Q: What does r2SCAN give for VNiCu (Imm2) (-1.5% uniaxial strain along [001]) (remark: doubtful: the k-mesh, or the interpolation on it, may be too coarse)?
A: The electronic density of states at the Fermi level N(E_F) is 0.613 states/eV per atom.

Q: What does PBEsol give for stannite CdCu₂SiTe₄ (I4̄2m)?
A: The calculated E_g is 0.35 eV.

Task: estimate the PET-OMat-S (machine-learned potential) result for monoclinic ordered Hf₀.₅Zr₀.₅O₂ (Pc) (P = 10 GPa).
Answer: volume 11.1 Å³/atom

Task: estimate the PET-OMat-S (machine-learned potential) result for orthorhombic ordered GaTe₀.₅S₀.₅ (Ima2).
Answer: volume 26.8 Å³/atom

Q: What does LDA give for rhombohedral Al₂O₃ (aluminum(III) oxide) (R3m)?
A: The calculated E_g is 4.18 eV.
As measured, Al2O3 (phase not stated) has a band gap of 9.0 eV.

Q: What does PBE give for monoclinic CGe₂Si₂Sn (Cm)?
A: The volume is 19.3 Å³/atom.

Q: What does r2SCAN give for YPaO4 (I41/amd)?
A: The hole conductivity effective mass (directional harmonic mean) is 1.118 m_e.

Q: What does MACE-MPA-0 (machine-learned potential) give for 2H-gallium monophosphide (-2.4% [0001] uniaxial strain)?
A: The E(ε) − E(0) is 6.547 meV/atom and the σ (uniaxial, tension positive) is -4.159 GPa.

Task: estimate the r2SCAN result for trigonal GeSi₅ (P3m1).
Answer: B_0 93 GPa

Task: estimate the r2SCAN result for tetragonal CaO₆SnTi₂ (P4/mmm) (remark: doubtful: it includes the strain energy of another functional's geometry).
Answer: ΔE_f -2.84 eV atom⁻¹

Q: What does WC give for monoclinic C₅Ti₃W₃ (Cm) (remark: doubtful: it includes the strain energy of another functional's geometry)?
A: The ΔE_f is -0.61 eV atom⁻¹.

Q: What does r2SCAN give for YCuTi2O6 (Pmn21)?
A: The ΔE_f is -3.05 eV atom⁻¹.

Q: What does PBE give for NiCu2 (I4/mmm) (+0.8% biaxial strain in the (001) plane) (remark: doubtful)?
A: The density of states N(E) averaged over approximately E_F ± 0.2 eV is 0.669 states/eV per atom.

Q: What does r2SCAN give for tetragonal Ni₆SbTe₂ (I4mm)?
A: The density of states N(E) averaged over approximately E_F ± 0.2 eV is 0.638 states/eV per atom.

Task: estimate the SCAN result for monoclinic HfMo₂N₆W₃ (C2/m) (P = 6 GPa).
Answer: calculated E_g 0.00 eV

Task: estimate the SevenNet-l3i5+D3(BJ) (machine-learned potential) result for TaSbO5 (P2/m).
Answer: frequency of the lowest Γ-point optical mode (negative values denote imaginary frequencies) -74.38 1/cm